Computed values

formula & symmetry & system & method & result \\
\hline
Na3Cl2Br & I4/mmm & (110) surface, 8.6 Å film & PBE0@PBE & theoretical direct band gap 6.706 eV \\
MgCd2O3 & P3m1 & (11-20) surface, 6.9 Å film & MACE-MPA-0 (machine-learned potential) & γ_surf 0.78 J/m^2 \\
MoWSe3Te & P3m1 & - & PBE+D3(BJ) & theoretical largest Eg near the Fermi energy 0.430 eV; theoretical gap between the highest occupied and lowest unoccupied levels 0.430 eV \\
MoW3N4 & P-6m2 & point defect O_{N} (next to 6 W), 1 out of 12 & DFT (PBE) & energy of substitution -0.34 eV \\